| formula | system | method | result |
|---|---|---|---|
| gaseous GeCp(OH) | name: (cyclopentadienyl)(hydroxo)germanium | ωB97X-D3(BJ) | shortest Ge-C distance (center to ligand) 2.220 Å; longest Ge-C distance (center to ligand) 2.926 Å; Ge-O distance 1.820 Å; Cp-Ge-O angle 120 degrees |
| gaseous GeMe(vinyl)⁺ | doublet, cation of: methyl(vinyl)germanium | ωB97X-D3(BJ) | shortest Ge-C distance (center to ligand) 1.894 Å; longest Ge-C distance (center to ligand) 1.934 Å; C-Ge-C angle 121 degrees |
| gaseous Ge(allyl)Me3 | - | PBE0-D3(BJ) | shortest Ge-C distance (centre to ligand) 1.951 Å; longest Ge-C distance (centre to ligand) 3.777 Å; intrinsic atomic orbital charge on the central Ge 1.02 e; Bader charge on the central Ge 1.60 e |